Computed values

We ran PBEsol on C2 Nb1 Si1 (#160) and found that its volume is 12.1 Å³ per atom.
When C1 Hf5 O4 (#166) is calculated with PBE, the volume is 11.9 Å³ per atom.
When Fe1 Mo1 (#221) is calculated with PBE, the volume is 13.6 Å³ per atom.
We ran PBE+U on Nb2 O7 V1 (#8) and found that its volume is 13.9 Å³ per atom.
When orthorhombic CoSb2 ((010)-plane biaxial strain: -3%) is calculated with PBEsol, the volume is 18.7 Å³ per atom.
We ran PET-MAD-S 1.6 (machine-learned potential) on Ta2NbW2C5 (R-3m) (-3% biaxial strain in the (0001) plane) and found that its volume is 10.5 Å³ per atom.
When Al4 As5 Ga1 (#160) (+1.2% [0001] uniaxial strain) is calculated with PET-OMat-S (machine-learned potential), the volume is 23.8 Å³ per atom.
We ran SevenNet-0 (machine-learned potential) on Co2 Fe1 Ni1 (#123) ((001)-plane biaxial strain: +3.6%) and found that its volume is 10.5 Å³ per atom.